Within r2SCAN meta-GGA, FeB₂ [#62] is found to have a net spin moment of 0.00 Bohr magnetons per atom. Within r2SCAN meta-GGA, Ca₄NiSn₈P₈ [#166] is found to have a net spin moment of 0.00 Bohr magnetons per atom.